DFT results

r2SCAN+rVV10 gives the band of the symmetric N-C stretch of CH3 bonded to N (3 modes per cell) at the reacting site after the step N-H* + Hf(NMe2)4 → N-Hf(NMe2)3* + HNMe2 on β-Si3N4(10-10) with 4.5 NH2 and 4.5 NH per nm² (1.3 nm² cell) (remark: such values missed their lab check in r2SCAN+rVV10; the product may have lower forms) a harmonic vibrational frequency of the band's lowest mode of 967 1/cm, a maximum harmonic wavenumber among the band's modes of 987 1/cm, a harmonic infrared absorption frequency for surface-normal polarisation of 977 1/cm and a harmonic IR band position for light polarized parallel to the surface of 970 1/cm. r2SCAN+rVV10 predicts that the band of the Si-O stretch of OH bonded to Si (mixed with the bend of OH bonded to Si; motion of the slab's own bonds; 7 modes per cell) at the reacting site after the step O-MoOCl3* + NH3 → O-MoOCl2(NH2)* + HCl (earlier: MoOCl4 binds at O-H and loses Cl as HCl) on α-cristobalite SiO2(101) with 4.9 single silanols per nm² (1.6 nm² cell) (remark: such values missed their lab check in r2SCAN+rVV10; the product may have lower forms) has a harmonic vibrational frequency of the band's lowest mode of 885 1/cm, a maximum harmonic wavenumber among the band's modes of 963 1/cm, a harmonic infrared absorption frequency for surface-normal polarisation of 925 1/cm and a harmonic IR band position for light polarized parallel to the surface of 907 1/cm.